| Compound | Space group | Case | Method | Electronic DOS g(EF) [states/eV per atom] | Energy relative to the unstrained structure [meV atom⁻¹] | σ (uniaxial, tension positive) [GPa] |
|---|---|---|---|---|---|---|
| Hf3Zr2N5 | C2/m | uniaxial [001] strain of -2.4% | GGA-PBE | 0.294 | 10.11 | -11.68 |